Q: What does PET-OMat-S (machine-learned potential) give for AlCo3 [Pm-3m] (+3% biaxial strain in the (001) plane)?
A: The energy relative to the unstrained cell is 0.221 meV/atom and the mean in-plane stress, positive in tension is -1.636 GPa.

Q: What does BEEF-vdW give for CrHf4N4 [#87]?
A: The net moment is 0.02 μB/atom.